Calculated properties

HSE06@PBE predicts that SnGe2SeTe2 [P3m1, trigonal] has a calculated band gap of 0.25 eV.
r²SCAN predicts that a neutral magnesium vacancy (V_{Mg}) in B2 MgSc [Pm-3m, cubic] (32 atoms/cell) has a density of states within about 0.4 eV of the Fermi level of 1.076 states/eV per atom.